Calculated properties

tetragonal Ir2CaSrSi2 (P4mm) by PET-OMat-S (machine-learned potential) → elastic stiffness constant C44 33.63 GPa, ν (Hill average) 0.177, polycrystalline longitudinal elastic wave velocity v_l 3.881 km s⁻¹, polycrystalline shear wave velocity 2.430 km s⁻¹, Debye temperature (elastic) 285.1 K
tetragonal BaLi2P2 (I4/mmm) by PET-OMAD-S (machine-learned potential) → elastic stiffness constant C44 45.97 GPa, ν (Hill average) 0.103, polycrystalline longitudinal elastic wave velocity v_l 5.340 km s⁻¹, polycrystalline shear wave velocity 3.551 km s⁻¹, Debye temperature (elastic) 431.1 K
tetragonal AgCuSc (I4mm) by PET-OMat-S (machine-learned potential) → elastic stiffness constant C44 48.75 GPa, ν (Hill average) 0.318
tetragonal Cu2Nb (I4/mmm) by PET-OMat-S (machine-learned potential) → elastic stiffness constant C44 92.89 GPa, ν (Hill average) 0.333, polycrystalline longitudinal elastic wave velocity v_l 5.095 km s⁻¹, polycrystalline shear wave velocity 2.549 km s⁻¹, Debye temperature (elastic) 353.0 K
tetragonal Ag2MgSiSe4 (I-42m) by PET-MAD-S 1.6 (machine-learned potential) → elastic stiffness constant C44 21.77 GPa, ν (Hill average) 0.354, polycrystalline longitudinal elastic wave velocity v_l 3.908 km s⁻¹, polycrystalline shear wave velocity 1.856 km s⁻¹, Debye temperature (elastic) 212.3 K
Cd3HgS2Se2 (R3m) by Stillinger-Weber (force field) → elastic stiffness constant C44 29.07 GPa, ν (Hill average) 0.271, polycrystalline longitudinal elastic wave velocity v_l 4.106 km s⁻¹, polycrystalline shear wave velocity 2.301 km s⁻¹, Debye temperature (elastic) 256.4 K
tetragonal Ga2MgSe4 (I-42m) by PET-MAD-S 1.6 (machine-learned potential) → elastic stiffness constant C44 25.74 GPa, ν (Hill average) 0.266, polycrystalline longitudinal elastic wave velocity v_l 3.926 km s⁻¹, polycrystalline shear wave velocity 2.217 km s⁻¹, Debye temperature (elastic) 250.1 K
tetragonal CdPb4Te5 (I4/m) by PET-OMat-S (machine-learned potential) → elastic stiffness constant C44 11.26 GPa, ν (Hill average) 0.311, polycrystalline longitudinal elastic wave velocity v_l 2.861 km s⁻¹, polycrystalline shear wave velocity 1.497 km s⁻¹, Debye temperature (elastic) 153.7 K